GeSi5N8 (Pm), -1.5% uniaxial strain along [010]; GFN1-xTB (tight binding); hole effective mass m_h* harmonically averaged over directions: 1.880 m_e; strain energy: 2.594 meV atom⁻¹; σ_uniaxial (tensile > 0): -4.819 GPa
orthorhombic BaHf₂O₆Sr (Imm2, orthorhombic), sheared by +2.25% between the [100] and [010] axes; r²SCAN (remark: doubtful); hole effective mass m_h* harmonically averaged over directions: 2.136 m_e
orthorhombic GeHfO₈Si₂ (P222₁, orthorhombic); GGA-PBEsol; hole effective mass m_h* harmonically averaged over directions: 1.980 m_e; energy relative to the C222 ordering: -34.34 meV atom⁻¹
trigonal Mg₄O₈SiSn (P3m1, trigonal); GGA-PBEsol; hole effective mass m_h* harmonically averaged over directions: 3.341 m_e; G_VRH: 40.26 GPa; E_Hill: 107.5 GPa; C11: 149.9 GPa; C12: 78.96 GPa
Na3As-type Na₃Sb, ε_biax = +1.5% in the (0001) plane, all other strains zero; WC; hole effective mass m_h* harmonically averaged over directions: 0.172 m_e; strain energy: 2.265 meV atom⁻¹; mean in-plane normal stress in the tension-positive convention: 0.784 GPa
tetragonal O₆Pb₂ScTa (P4/mmm, tetragonal); PW91 (remark: doubtful); hole effective mass m_h* harmonically averaged over directions: 0.507 m_e
tetragonal AlLa₂O₆Sc (P4/mcc, tetragonal); GGA-PBEsol; hole effective mass m_h* harmonically averaged over directions: 0.930 m_e; energy relative to the I4/m ordering: 21.47 meV atom⁻¹
tetragonal O₆Pb₂TiZr (P4/mmm, tetragonal); LDA; hole effective mass m_h* harmonically averaged over directions: 0.411 m_e
monoclinic I₂LuNbP₂ (Pm, monoclinic); PBE+D3(BJ); hole effective mass m_h* harmonically averaged over directions: 0.961 m_e
orthorhombic Hg₂S₅SnZn₂ (Imm2, orthorhombic); GGA-PBEsol; hole effective mass m_h* harmonically averaged over directions: 1.337 m_e
WSSe (Cm), +1.6% biaxial strain in the (100) plane, other dimensions held; PBE+D3(BJ); hole effective mass m_h* harmonically averaged over directions: 0.697 m_e; strain energy: 7.476 meV atom⁻¹; mean in-plane normal stress in the tension-positive convention: 4.014 GPa
rhombohedral KLaO₂ (R-3m, rhombohedral), ε_biax = +3.6% in the (10-10) plane, all other strains zero; GGA-PBE (remark: doubtful); hole effective mass m_h* harmonically averaged over directions: 1.504 m_e
rhombohedral GaO₃Sc (R32, rhombohedral); GGA-PBE (remark: doubtful); hole effective mass m_h* harmonically averaged over directions: 1.393 m_e
tetragonal CsKMgSe₂ (P-4m2, tetragonal); r²SCAN (remark: doubtful); hole effective mass m_h* harmonically averaged over directions: 1.508 m_e
tetragonal Al₂CaO₆Zr (P4/mmm, tetragonal); SCAN; hole effective mass m_h* harmonically averaged over directions: 0.789 m_e; G_VRH: 154.1 GPa; E_Hill: 375.5 GPa; C11: 421.1 GPa; C12: 127.9 GPa
orthorhombic Cs₂HgS₂ (Pbam, orthorhombic), +1.2% biaxial strain parallel to (010); GGA-PBEsol; hole effective mass m_h* harmonically averaged over directions: 3.499 m_e; strain energy: 0.739 meV atom⁻¹; mean in-plane normal stress in the tension-positive convention: 0.295 GPa
trigonal ordered MoSe₀.₅Te₁.₅ (P3m1, trigonal); PBE+D3(BJ); hole effective mass m_h* harmonically averaged over directions: 1.675 m_e
trigonal InN₃ScY (P3m1, trigonal), -1% [0001] uniaxial strain; LDA (remark: doubtful); hole effective mass m_h* harmonically averaged over directions: 0.565 m_e
tetragonal O₂SnZn (P4mm, tetragonal); LDA; hole effective mass m_h* harmonically averaged over directions: 0.993 m_e
monoclinic ordered Sn₀.₅Si₀.₅O₂ (C2, monoclinic), +3% [001] uniaxial strain; GGA-PBE (remark: doubtful); hole effective mass m_h* harmonically averaged over directions: 6.022 m_e
rhombohedral ordered AlP₀.₇₅As₀.₂₅ (R3m, rhombohedral), sheared by +2.25% between the [1-100] and [0001] axes; r2SCAN+D3(BJ); hole effective mass m_h* harmonically averaged over directions: 0.365 m_e; strain energy: 1.483 meV atom⁻¹; τ: 1.020 GPa
tetragonal CaO₆PbZr₂ (I-42m, tetragonal), lattice fixed to that of SrPbZr₂O₆; revTPSS; hole effective mass m_h* harmonically averaged over directions: 1.387 m_e
GeSi5C6 (P3m1); GFN1-xTB (tight binding); hole effective mass m_h* harmonically averaged over directions: 0.944 m_e
Al5P3As2 (I-4m2); PW91; hole effective mass m_h* harmonically averaged over directions: 0.325 m_e